DFT results

MnNb3Se6 in P6_322 by DFT-r2SCAN -> EFG Vzz (Mn) -2.60 ×10²¹ V/m², asymmetry parameter η of the Mn EFG tensor 0.00, Mn NQCC (absolute value) 20.8 MHz, max. NQR freq. (Mn) 6.23 MHz, EFG Vzz (Se) 5.78 ×10²¹ V/m², asymmetry parameter η of the Se EFG tensor 0.75
potassium yttrium tetrafluoride in P3_1 by DFT-r2SCAN -> CBM effective mass 0.60 m_0
Mn6O7F5 in P1 by r²SCAN+U -> NN Mn–O separation 1.83 Å, NN Mn–F separation 1.93 Å
MgZnIn in P6_3/mmc by DFT-r2SCAN -> interband contribution to ε2 at 0.5 eV 173, interband contribution to ε2 at 0.75 eV 118, interband contribution to ε2 at 1 eV 72, interband contribution to ε2 at 1.25 eV 61, interband contribution to ε2 at 1.5 eV 39, interband contribution to ε2 at 2 eV 19
K2YbMoO4(PO4) in Ibca by DFT-r2SCAN -> net magnetic moment μ 0.1 μ_B/atom
ScIn(AsO4)2 in I-4m2 by DFT-r2SCAN -> EFG Vzz (Sc) 0.78 ×10²¹ V/m², asymmetry parameter η of the Sc EFG tensor 0.00, Sc NQCC (absolute value) 4.16 MHz, max. NQR freq. (Sc) 0.892 MHz, EFG Vzz (In) 2.45 ×10²¹ V/m², asymmetry parameter η of the In EFG tensor 0.00
C26H36NiO4P2 in P-1 by r²SCAN+rVV10 shifted to the HSE06 gap -> zero-frequency electronic refractive index 1.73, ion-clamped dielectric constant 3.00, refractive index at 589 nm 1.77, double refraction at long wavelengths 0.220, refractive-index anisotropy at 589 nm 0.251, Abbe number Vd 23
Ti5In in Cmmm by DFT-r2SCAN -> net magnetic moment μ 0.0 μ_B/atom
Sr4Zr3O10 in Pbca by DFT-HSE06 -> theoretical min. direct gap 5.36 eV, theoretical Eg^SOC 5.29 eV
Ir5CuGa6 in P2/m by DFT-r2SCAN -> formation energy from the elements -0.4 eV atom⁻¹
Pt8Zn2Ga in C2/m by DFT-r2SCAN -> Re εr at 633 nm wavelength -8.3, absorptive part ε2 of the complex permittivity for 633 nm light 28
KTlTcF6 in P-31c by DFT-HSE06 -> theoretical energy gap 4.3 eV
Li3Cu2Br6 in R-3m by r²SCAN+rVV10 -> NN Cu–Br separation 2.47 Å, NN Li–Br separation 2.70 Å
Pt5Se4 in P2_1/c by DFT-r2SCAN -> C46 0.3 GPa
LaYAl6 in R3m by DFT-r2SCAN -> closest Al–Al contact distance 2.66 Å, NN Y–Al separation 3.04 Å, NN La–Al separation 3.13 Å
TiNi2Ga2 in Pmmn by DFT-r2SCAN -> EFG Vzz (Ti) -3.84 ×10²¹ V/m², asymmetry parameter η of the Ti EFG tensor 0.63, Ti NQCC (absolute value) 23.0 MHz, max. NQR freq. (Ti) 4.72 MHz
C8H2Cl5N in P2_1/m by r²SCAN+rVV10 -> electron DOS effective mass 3.0 m_0, NC (300 K) 1.3e+20 cm⁻³, CB1–CB2 separation 0.18 eV, effective mass of holes 4.2 m_0, mh* (DOS) 4.8 m_0, valence band effective density of states Nv at 300 K 2.6e+20 cm⁻³
MgTlP in R-3m by r²SCAN+rVV10 -> average volume per atom 25 Å^3/atom
V(NH3)3F3 in P2_1/c by r²SCAN+U+rVV10 -> magnetic polarization J 0.18 T
AuInS2 in Ibam by r²SCAN+rVV10 -> average volume per atom 24 Å^3/atom
Zn4SiS6 in Cc by DFT-r2SCAN -> zinc 3d occupation number per atom 10, band center ε_3d − E_VBM of occupied Zn states -6.16 eV, silicon 3p occupation number per atom 2.3, sulfur 3p occupation number per atom 5.0, band center ε_3p − E_VBM of occupied S states -2.51 eV
Sr2YUS6 in P2_1/c by r²SCAN+rVV10 -> CBM effective mass 4.20 m_0
Ni7B3 in P6_3mc by DFT-r2SCAN -> nickel 3d occupation number per atom 8.8, occupied Ni 3d band center relative to the Fermi level -2.28 eV, boron 2p occupation number per atom 2.7, occupied B 2p band center relative to the Fermi level -4.90 eV
CsMnScSe3 in Cmcm by DFT-HSE06 -> theoretical min. direct gap 2.56 eV
Y2CuGaGe2 in Pmm2 by DFT-r2SCAN -> ⟨q_Bader⟩(Y) 1.69 e, ⟨q_Bader⟩(Cu) -0.63 e, ⟨q_Bader⟩(Ga) -0.58 e, ⟨q_Bader⟩(Ge) -1.08 e
Sc5MgAs6 in C2/m by DFT-r2SCAN -> position of the reflectivity dip 530 nm, minimum reflectance of the dip 36 %
Rb2LiPuF6 in Fm-3m by r²SCAN+U -> formation energy from the elements -3.4 eV atom⁻¹
Fr2TlFeO4 in I-4 by r²SCAN+U -> unsigned on-site spin magnetic moment (Fe, w/ SOC) 3.73 μB
BaIn2P2 in P6_3/mmc by r²SCAN+rVV10 shifted to the HSE06 gap -> theoretical absorption onset relative to the band gap 0.28 eV, direct absorption edge (α = 10 μm⁻¹) 2.20 eV, coefficient of direct absorption for 589 nm light 5.4 per μm, theoretical maximum power conversion efficiency of a 0.5 μm thick solar cell from direct absorption 20.7 %
MnVSe4 in P2/m by r²SCAN+rVV10 -> mean Bader atomic volume of manganese 10.1 Å^3, mean Bader atomic volume of vanadium 9.9 Å^3, mean Bader atomic volume of selenium 26.1 Å^3
MgPd5Si in P4/mmm by DFT-r2SCAN -> interband contribution to ε2 at 3 eV 12, interband contribution to ε2 at 5 eV 4.7
PtIn5 in I4/mcm by DFT-r2SCAN -> NN Pt–In separation 2.76 Å